At the r2SCAN-D4//PBE0-D3(BJ) level, the gas-phase reaction Ru(EtCp)Et(CO)2 + NH3 → RuEt(NH2)(CO)2 + EtCpH (remark: not checked against measurements) shows a ΔH(298 K) of reaction of 181.5 kJ mol⁻¹.

At the CCSD(T)//PBE0-D3(BJ) level, the gas-phase reaction AlH2(OH) → AlH + H2O (remark: not checked against measurements) shows a ΔH(298 K) of reaction of 249.9 kJ mol⁻¹.

According to PBE0-D3(BJ), the gas-phase reaction Ti(vinyl)4 → TiH(vinyl)3 + C2H2 (remark: not checked against measurements) has a ΔH(298 K) of reaction of 178.8 kJ mol⁻¹ and a reaction entropy at 298 K and 1 bar of 89 J/(mol K).

At the ωB97M-V//ωB97X-D3(BJ) level, the gas-phase reaction MoO2Br2 + Si(OH)(OSiH3)3 → MoO(OSi(OSiH3)3)(OH)Br2 (second reactant: a molecular model of a lone silanol; surface modeled: silica) (remark: not checked against measurements) shows a molar reaction enthalpy Δ$_r$H at T = 298 K of -29.1 kJ mol⁻¹, a ΔG$_{rxn}$ (100 °C, 1 bar) of 52.6 kJ mol⁻¹, a ΔG$_{rxn}$ (200 °C, 1 bar) of 74.4 kJ mol⁻¹, a ΔG$_{rxn}$ (300 °C, 1 bar) of 95.9 kJ mol⁻¹ and a ΔG$_{rxn}$ (400 °C, 1 bar) of 117.3 kJ mol⁻¹.

According to r2SCAN-D4//PBE0-D3(BJ), the gas-phase reaction In(iPr)Cl2 → InHCl2 + propene (remark: not checked against measurements) has a ΔH(298 K) of reaction of 101.8 kJ mol⁻¹.

According to PBE0-D3(BJ), the gas-phase reaction GeMe3(NHtBu) → GeMe3(NH2) + Me2C=CH2 (remark: not checked against measurements) has a ΔH(298 K) of reaction of 65.9 kJ mol⁻¹ and a reaction entropy at 298 K and 1 bar of 191 J/(mol K).

According to CCSD(T)//PBE0-D3(BJ), the gas-phase reaction MoOCl → MoO + Cl has an enthalpy change for the reaction at 298 K of 462.1 kJ mol⁻¹.

According to PW6B95-D3(BJ)//ωB97X-D3(BJ), Ir(acac)(CO) + NH$_3$ → IrH(acac)(NH$_2$)(CO) (gas-phase oxidative addition) (acac: acetylacetonate) (remark: the same calculation in ωB97M-V missed its lab check on transition metals' reaction enthalpies; a species has a lower, rearranged form) has a molar reaction enthalpy Δ$_r$H at T = 298 K of -119.9 kJ mol⁻¹.

At the r2SCAN-D4//PBE0-D3(BJ) level, the gas-phase reaction Sn(OEt)4 + H2S → Sn(OEt)3(SH) + EtOH (remark: not checked against measurements) shows a ΔH(298 K) of reaction of -32.6 kJ mol⁻¹.

According to ωB97M(2)//PBE0-D3(BJ), the gas-phase reaction BCl2(NiPr2) → BCl2(NHiPr) + propene (remark: not checked against measurements) has a ΔH(298 K) of reaction of 59.3 kJ mol⁻¹.

According to PBE0-D3(BJ), the gas-phase reaction WF4 + SiH4 → WHF3 + SiH3F (remark: not checked against measurements) has a ΔH(298 K) of reaction of -10.6 kJ mol⁻¹ and a reaction entropy at 298 K and 1 bar of 42 J/(mol K).

According to ωB97M-V//PBE0-D3(BJ), the gas-phase reaction Hf(OMe)3(OEt) → Hf(OH)(OMe)3 + C2H4 (remark: not checked against measurements) has a ΔH(298 K) of reaction of 60.4 kJ mol⁻¹, a ΔG$_{rxn}$ at 298 K and 1 bar of 9 kJ mol⁻¹, a ΔG$_{rxn}$ at 500 K and 1 bar of -29 kJ mol⁻¹ and a ΔG$_{rxn}$ at 700 K and 1 bar of -68 kJ mol⁻¹.

According to PBE0-D3(BJ)//ωB97X-D3(BJ), the gas-phase oxygen transfer CoCp(CO) + N2O → CoOCp(CO) + N2 (remark: the same calculation in ωB97M-V missed its lab check on transition metals' reaction enthalpies; a species has a lower, rearranged form) has a molar reaction enthalpy Δ$_r$H at T = 298 K of -91.3 kJ mol⁻¹.

At the PBE0-D3(BJ) level, the gas-phase reaction GeCl3(NHiPr) → GeCl3(NH2) + propene (remark: not checked against measurements) shows a ΔH(298 K) of reaction of 81.8 kJ mol⁻¹ and a reaction entropy at 298 K and 1 bar of 182 J/(mol K).

According to r2SCAN+rVV10//PBE0-D3(BJ), the gas-phase reaction Ru(cod)(CO)3 → Ru(cod)(CO)2 + CO (cod: 1,5-cyclooctadiene) (remark: the same calculation in ωB97M-V missed its lab check) has an enthalpy change for the reaction at 298 K of 153.9 kJ mol⁻¹.

At the PBE0-D3(BJ)//ωB97X-D3(BJ) level, the gas-phase insertion Pt(MeCp)(CH3)3 + SiCl2 → Pt(SiCl2CH3)(MeCp)(CH3)2 (remark: the same calculation in ωB97M-V missed its lab check on transition metals' reaction enthalpies) shows a molar reaction enthalpy Δ$_r$H at T = 298 K of -309.4 kJ mol⁻¹.

At the CCSD(T)//ωB97X-D3(BJ) level, the gas-phase silylation SiCl4 + Si2H6 → SiH3SiCl3 + SiH3Cl (remark: not checked against measurements) shows a molar reaction enthalpy Δ$_r$H at T = 298 K of -1.7 kJ mol⁻¹.

According to PW6B95-D3(BJ)//ωB97X-D3(BJ), the abstraction reaction MoOF$_4$ + SiCl$_3$ → MoOF$_3$ + SiCl$_3$F in the gas phase (remark: the same calculation in ωB97M-V missed its lab check on transition metals' reaction enthalpies) has a molar reaction enthalpy Δ$_r$H at T = 298 K of -211.5 kJ mol⁻¹.

At the ωB97M-V//PBE0-D3(BJ) level, the gas-phase reaction ZnH2 + HF → ZnHF + H2 (remark: not checked against measurements) shows a ΔH(298 K) of reaction of -71.6 kJ mol⁻¹, a ΔG$_{rxn}$ at 298 K and 1 bar of -68 kJ mol⁻¹, a ΔG$_{rxn}$ at 500 K and 1 bar of -66 kJ mol⁻¹ and a ΔG$_{rxn}$ at 700 K and 1 bar of -65 kJ mol⁻¹.

At the rev-vdW-DF2//PBE0-D3(BJ) level, the gas-phase reaction OCHCHCO → CHCHO + CO (remark: not checked against measurements; a species has a lower, rearranged form) shows an enthalpy change for the reaction at 298 K of 350.5 kJ mol⁻¹.

At the CCSD(T)//PBE0-D3(BJ) level, the gas-phase reaction TiEtCl3 → TiHCl3 + C2H4 (remark: not checked against measurements) shows a ΔH(298 K) of reaction of 149.3 kJ mol⁻¹.

According to r2SCAN-D4//PBE0-D3(BJ), the gas-phase reaction AlBr3 + H2O → AlBr2(OH) + HBr (remark: not checked against measurements) has a ΔH(298 K) of reaction of 14.5 kJ mol⁻¹.

According to CCSD(T)//PBE0-D3(BJ), the gas-phase reaction Zr(iPr)4 → ZrH(iPr)3 + propene (remark: not checked against measurements) has a ΔH(298 K) of reaction of 99.7 kJ mol⁻¹.

According to r2SCAN-D4//PBE0-D3(BJ), the gas-phase reaction SiF(CH3)3 → C2H6 + SiFCH3 (remark: not checked against measurements) has an enthalpy change for the reaction at 298 K of 271.8 kJ mol⁻¹.

According to r2SCAN-D4//PBE0-D3(BJ), the gas-phase reaction Pd(acac)2 + H2O → Pd(OH)(acac) + Hacac (acac: acetylacetonato) (remark: not checked against measurements) has a ΔH(298 K) of reaction of 179.6 kJ mol⁻¹.

According to CCSD(T)//ωB97X-D3(BJ), the gas-phase ligand-exchange reaction TaI$_5$ + Al(C$_2$H$_5$)$_3$ → Ta(C$_2$H$_5$)I$_4$ + Al(C$_2$H$_5$)$_2$I (remark: not checked against measurements) has a molar reaction enthalpy Δ$_r$H at T = 298 K of -53.1 kJ mol⁻¹.

According to PBE0-D3(BJ), the gas-phase reaction BiH2(OiPr) → BiH2(OH) + propene (remark: not checked against measurements) has a ΔH(298 K) of reaction of 72.7 kJ mol⁻¹ and a reaction entropy at 298 K and 1 bar of 170 J/(mol K).

According to rev-vdW-DF2//PBE0-D3(BJ), the gas-phase reaction Ir(C2H4)2Cp → Ir(C2H4)Cp + C2H4 (remark: not checked against measurements) has an enthalpy change for the reaction at 298 K of 197.2 kJ mol⁻¹.

According to CCSD(T)//PBE0-D3(BJ), the gas-phase reaction Rh(MeCp)(chd) + H2 → RhH(chd) + MeCpH (chd: 1,3-cyclohexadiene) (remark: not checked against measurements) has a ΔH(298 K) of reaction of 256.9 kJ mol⁻¹.

According to RPBE//PBE0-D3(BJ), the gas-phase reaction MoO2Br2 → MoO2Br + Br (remark: not checked against measurements) has an enthalpy change for the reaction at 298 K of 337.4 kJ mol⁻¹.

At the CCSD(T)//PBE0-D3(BJ) level, the gas-phase reaction Ru(EtCp)(dmpd) + H2O → Ru(dmpd)(OH) + EtCpH (dmpd: 2,4-dimethylpentadienyl) (remark: not checked against measurements) shows a ΔH(298 K) of reaction of 238.9 kJ mol⁻¹.

According to CCSD(T)//PBE0-D3(BJ), the gas-phase reaction Sn(NEt2)2 → Sn(NHEt)(NEt2) + C2H4 (remark: not checked against measurements) has a ΔH(298 K) of reaction of 59.2 kJ mol⁻¹.